Computed values

1. orthorhombic CmRu2C2 [Fddd, No. 70]: DFT (r2SCAN) calculated band gap 0.00 eV